Simulation summary

Sr4Ni4Sn7Si (strontium nickel tin silicide) (Cm) by SevenNet-0 (machine-learned potential) → incompressibility 59 GPa
ordered Mg0.25Cd0.75Se (P-43m) by MACE-MPA-0+D3(BJ) (machine-learned potential) → incompressibility 45 GPa
Hf5Ru4Co intermetallic (P4/mmm) by PET-OMat-S (machine-learned potential) → incompressibility 184 GPa
Ta4Re3Ir intermetallic (Pmmm) by DFT-r2SCAN → incompressibility 296 GPa